Calculated properties

Compound, Case, Functional, Remark, Result
BH2(ads) on (CH3)3CN-precovered Mo(110) with a (CH3)3CN areal density of 1.7 × 10^14 cm⁻², in-plane cell area 1.75 nm², optB88-vdW//rev-vdW-DF2, the same calculation in rev-vdW-DF2 missed its lab check on clean surfaces, formation energy relative to BH3(g) and H2(g) -2.40 eV
CH3CH2CHC adsorbed on the Al/Ir-terminated IrAl(110) surface, -, rev-vdW-DF2, this method missed its lab check, formation energy relative to CH4(g) and H2(g) 3.24 eV
NCCN/Ru(0001) adsorption system, -, optB88-vdW//rev-vdW-DF2, the same calculation in rev-vdW-DF2 missed its lab check, "ΔE_form with NH3, CH4 and H2 gases as the energy reference 4.47 eV"
interstitial H near the interface of SiO2 on Si(001) under 1.5% biaxial tension, "5.5 Å into the amorphous SiO2 from interface 1, bonded to 1 O at charge +1, bonded to 1 Si at charge -1, Fermi level at the VBM of Si, against H2 molecules", HSE06, one site in one model; not checked against measurements, "formation energy, charge state +1 0.91 eV; formation energy, charge state 0 2.47 eV; formation energy, charge state -1 2.51 eV"
intact O2 molecule in the interstitial space of amorphous In–Ga–Zn oxide (In/Ga/Zn = 1/3/2), "vs. gas-phase O2, Fermi level set to the CB edge, site by a void, relaxed structure for q = 0: triplet O2, zero metal coordination on each O", DD-PBE0, "a learned potential made the glass; not checked against measurements, and a related check on crystals missed; without dispersion; one site in one model", formation energy of the defect in the 0 charge state 1.11 eV; formation energy of the defect in the -1 charge state -0.01 eV; formation energy of the defect in the -2 charge state -0.84 eV
AlI2 adsorbed on Al-terminated γ-TiAl(110), -, RPBE//rev-vdW-DF2, the same calculation in rev-vdW-DF2 missed its lab check, formation energy referenced to solid Al and gas-phase HI and H2 -2.98 eV
Rh(cyclo[C(CHCH3)CHCHCHCH])(CO)2 on Rh(111), -, RPBE//rev-vdW-DF2, "the same calculation in rev-vdW-DF2 missed its lab check; a ligand is bound by another atom than usual; some starts fell apart, so it may be short-lived", "energy of formation from Rh(s), CH4(g), H2O(g) and H2(g) 11.17 eV"
Al(CH3)2ClF on Al-terminated Al3Ta(110), -, optB88-vdW//rev-vdW-DF2, the same calculation in rev-vdW-DF2 missed its lab check, "formation energy E_f with respect to solid aluminum and gaseous CH4, HCl, HF and H2 -3.72 eV"
C_i near the SiO2/4H-SiC interface on the polar c-plane faces, "2.2 Å into the amorphous SiO2 from interface 2, the C face, (000-1), of 4H-SiC against SiO2, bonded to 2 O + 1 Si at charge +2, bonded to 1 O + 2 Si at charge -2, Fermi level at the VBM of 4H-SiC, against graphite", HISS, one site in one model; not checked against measurements, "formation energy, charge state +2 2.66 eV; formation energy, charge state -1 7.94 eV; formation energy, charge state -2 12.67 eV"
atomic hydrogen adsorbed on the silicon-terminated (111) surface of C54-phase TiSi2 precovered with 18.4 silicon atoms per square nanometer, in-plane cell area 1.36 nm², RPBE//rev-vdW-DF2, the same calculation in rev-vdW-DF2 missed its lab check on clean surfaces; the surface itself rearranges; the layer rearranges into a lower form than its reference; an adsorbed state may be short-lived; the layer is metastable, formation energy w.r.t. H2 gas -0.74 eV; ΔE_ads relative to the clean surface (positive = weaker adsorption) -0.61 eV
SiHOC(CH3)(CHC(CH3)(O)) adsorbed on the Cu (111) facet, -, RPBE//rev-vdW-DF2, the same calculation in rev-vdW-DF2 missed its lab check, "formation energy with CH4(g), H2O(g), SiH4(g) and H2(g) as reference species 6.73 eV"
CH adsorbed on Si-terminated CoSi2(111) with 16.1 × 10¹⁴ atoms/cm² of predeposited Si, in-plane cell area 1.12 nm², RPBE//rev-vdW-DF2, the same calculation in rev-vdW-DF2 missed its lab check on clean surfaces, formation energy relative to CH4(g) and H2(g) 2.75 eV; ΔE_ads relative to the clean surface (positive = weaker adsorption) 0.44 eV